Calculated properties

Formula  Space group  System  Method  Largest spin moment on one atom [μB]  Largest orbital moment on one atom, in size [μB]
MnAs2O6  P-31m  spins parallel  PBEsol+SOC  4.490  0.001